hexagonal α-Al2S3 by r2SCAN → lattice thermal conductivity in its best direction at 300 K by the Boltzmann equation in r2SCAN 8.17 W/(m K)
BaGe2Te5 (I-42d), temperature: 300 by r2SCAN+rVV10 → lattice thermal conductivity in its best direction at 300 K by the Boltzmann equation in r2SCAN 0.22 W/(m K), mean lattice thermal conductivity with one isotope of each element at 300 K by the Boltzmann equation in r2SCAN 0.20 W/(m K), share of the heat-carrying phonons' scattering that is by four-phonon collisions at 300 K by the Boltzmann equation in r2SCAN 19.5 %, free path beyond which half of the heat is carried at 300 K by the Boltzmann equation in r2SCAN 3.4 nm, lattice thermal conductivity along a at 300 K by the Boltzmann equation in r2SCAN 0.22 W/(m K), lattice thermal conductivity along b at 300 K by the Boltzmann equation in r2SCAN 0.22 W/(m K)
CaGeB2O6 (R-3, no. 148), temperature: 300 by r2SCAN → lattice thermal conductivity in its best direction at 300 K by the Boltzmann equation in r2SCAN 15.57 W/(m K), mean lattice thermal conductivity with one isotope of each element at 300 K by the Boltzmann equation in r2SCAN 13.56 W/(m K), share of the heat-carrying phonons' scattering that is by four-phonon collisions at 300 K by the Boltzmann equation in r2SCAN 3.6 %, free path beyond which half of the heat is carried at 300 K by the Boltzmann equation in r2SCAN 49.2 nm, lattice thermal conductivity along a at 300 K by the Boltzmann equation in r2SCAN 15.57 W/(m K), lattice thermal conductivity along b at 300 K by the Boltzmann equation in r2SCAN 15.57 W/(m K)
ReF4 (I4/mmm), temperature: 300 by r2SCAN+rVV10 (remark: without scattering by spins) → lattice thermal conductivity in its best direction at 300 K by the Boltzmann equation in r2SCAN 10.09 W/(m K), mean lattice thermal conductivity with one isotope of each element at 300 K by the Boltzmann equation in r2SCAN 7.66 W/(m K), lattice thermal conductivity along a at 300 K by the Boltzmann equation in r2SCAN 10.09 W/(m K), lattice thermal conductivity along b at 300 K by the Boltzmann equation in r2SCAN 10.09 W/(m K), lattice thermal conductivity along c at 300 K by the Boltzmann equation in r2SCAN 2.77 W/(m K)
Ta2BeSiO8 (I-4m2, no. 119), temperature: 300 by r2SCAN → lattice thermal conductivity in its best direction at 300 K by the Boltzmann equation in r2SCAN 15.03 W/(m K), mean lattice thermal conductivity with one isotope of each element at 300 K by the Boltzmann equation in r2SCAN 14.20 W/(m K), share of the heat-carrying phonons' scattering that is by four-phonon collisions at 300 K by the Boltzmann equation in r2SCAN 4.0 %, free path beyond which half of the heat is carried at 300 K by the Boltzmann equation in r2SCAN 56.9 nm, lattice thermal conductivity along a at 300 K by the Boltzmann equation in r2SCAN 15.03 W/(m K), lattice thermal conductivity along b at 300 K by the Boltzmann equation in r2SCAN 15.03 W/(m K)
ZnGeTeO6 (P312) by r2SCAN → lattice thermal conductivity in its best direction at 300 K by the Boltzmann equation in r2SCAN 5.27 W/(m K)
BeO (F-43m, no. 216), temperature: 300, grain: 20 by r2SCAN → lattice thermal conductivity in its best direction at 300 K by the Boltzmann equation in r2SCAN 458.46 W/(m K), mean lattice thermal conductivity with one isotope of each element at 300 K by the Boltzmann equation in r2SCAN 468.40 W/(m K), share of the heat-carrying phonons' scattering that is by four-phonon collisions at 300 K by the Boltzmann equation in r2SCAN 5.2 %, free path beyond which half of the heat is carried at 300 K by the Boltzmann equation in r2SCAN 113.5 nm, lattice thermal conductivity along a at 300 K by the Boltzmann equation in r2SCAN 458.46 W/(m K), lattice thermal conductivity along b at 300 K by the Boltzmann equation in r2SCAN 458.46 W/(m K); vs experimental value: BeO (bromellite, P63mc): thermal conductivity 370 W/(m K) (in the basal plane)
Sn2Sr6NF (Fm-3m, no. 225) by r2SCAN+rVV10 → lattice thermal conductivity in its best direction at 300 K by the Boltzmann equation in r2SCAN 1.72 W/(m K)